First-principles data

At the PBEsol level, CSi2N4 (space group P2_1/m) (uniaxially strained by +1% along [010]) shows a longest distance from Si to its first shell of neighbours of 1.753 Å and a mean transverse strain of -0.143 %.
According to r2SCAN, SnGeSi2O8 (space group C2) (-1% (010) biaxial strain) has a longest distance from Si to its first shell of neighbours of 1.627 Å and a strain normal to the (010) plane of 0.435 %.
At the PBE level, lanthanum platinum indium silicide (LaPtInSi2) (space group Pmm2) (uniaxially strained by -1% along [100]) shows a longest distance from Si to its first shell of neighbours of 2.751 Å and a mean transverse strain of 0.362 %.
According to PBEsol, thortveitite-type In2Si2O7 (at 12 GPa) has a longest distance from Si to its first shell of neighbours of 1.626 Å and a change in volume of -6.619 %.
According to PBEsol, titanium zirconium silicide (Ti3ZrSi4) (space group Pmmm) (-0.8% (010) biaxial strain) has a longest distance from Si to its first shell of neighbours of 2.921 Å and a strain normal to the (010) plane of 1.156 %.
At the PBEsol level, titanium tantalum silicide (TiTaSi4) (space group Amm2) shows a longest distance from Si to its first shell of neighbours of 2.772 Å.
At the PBE level, cobalt iridium nickel silicide (CoIr2NiSi4) (space group Pm) (at 4 GPa) shows a longest distance from Si to its first shell of neighbours of 2.738 Å and a change in volume of -1.991 %.
According to PBEsol, Hf3SiO8 (space group Immm) (uniaxially strained by +0.8% along [010]) has a longest distance from Si to its first shell of neighbours of 1.910 Å and a mean transverse strain of -0.092 %.
According to LDA, GeSi3O8 (space group C2/m) (uniaxially strained by +1% along [001]) has a longest distance from Si to its first shell of neighbours of 1.834 Å and a mean transverse strain of -0.305 %.
At the PBEsol level, tantalum titanium palladium silicide (TaTi2PdSi4) (space group Pmmm) (at 10 GPa) shows a longest distance from Si to its first shell of neighbours of 2.791 Å and a change in volume of -5.677 %.
At the PBEsol level, Pt2GeSi (space group Pmn21) (at 20 GPa) shows a longest distance from Si to its first shell of neighbours of 2.521 Å and a change in volume of -8.406 %.
According to PBE, orthorhombic tridymite (SiO2) (space group C2221) (-1% biaxial strain in the (001) plane) has a longest distance from Si to its first shell of neighbours of 1.626 Å and a strain normal to the (001) plane of -0.015 %.
According to r2SCAN, SnSi4Ge11 (space group Pm) (+2% biaxial strain in the (010) plane) has a longest distance from Si to its first shell of neighbours of 2.594 Å and a strain normal to the (010) plane of -0.752 %.
According to r2SCAN, niobium tungsten silicide (NbWSi4) (space group Amm2) (+1.2% (010) biaxial strain) has a longest distance from Si to its first shell of neighbours of 3.275 Å and a strain normal to the (010) plane of -0.932 %.
According to PBEsol, SnSi2O6 (space group C2) (+1% uniaxial strain along [001]) has a longest distance from Si to its first shell of neighbours of 1.638 Å and a mean transverse strain of -0.241 %.
At the PBE level, HfTi3Ge2Si6 (space group P2) (+0.75% (001) biaxial strain) shows a longest distance from Si to its first shell of neighbours of 3.355 Å and a strain normal to the (001) plane of -0.249 %.
At the PBEsol level, orthorhombic Ni2Si (-1.5% (001) biaxial strain) shows a longest distance from Si to its first shell of neighbours of 2.604 Å and a strain normal to the (001) plane of 1.470 %.
At the PBEsol level, Si5CGe4 (space group Imm2) (+0.5% (001) biaxial strain) shows a longest distance from Si to its first shell of neighbours of 2.380 Å and a strain normal to the (001) plane of -0.400 %.
At the r2SCAN level, ZrTiSi4 (space group Pmmn) shows a longest distance from Si to its first shell of neighbours of 2.822 Å.
According to PBEsol, Ti2Ta2Si3Ge (space group Pmm2) (+3.6% (001) biaxial strain) has a longest distance from Si to its first shell of neighbours of 3.056 Å and a strain normal to the (001) plane of -4.333 %.
At the r2SCAN level, iridium nickel silicide (IrNi3Si4) (space group Pm) (+0.75% (010) biaxial strain) shows a longest distance from Si to its first shell of neighbours of 2.683 Å and a strain normal to the (010) plane of -1.160 %.
According to PBEsol, Pt3NiGe2Si2 (space group Pm) (+1% (100) biaxial strain) has a longest distance from Si to its first shell of neighbours of 2.821 Å and a strain normal to the (100) plane of -0.955 %.
According to PBEsol, PtNi3Ge2Si2 (space group Pm) (+3% biaxial strain in the (001) plane) has a longest distance from Si to its first shell of neighbours of 2.832 Å and a strain normal to the (001) plane of -3.252 %.
According to PBE, ZrSi2O6 (space group C2) (uniaxially strained by +2% along [100]) has a longest distance from Si to its first shell of neighbours of 1.641 Å and a mean transverse strain of -0.681 %.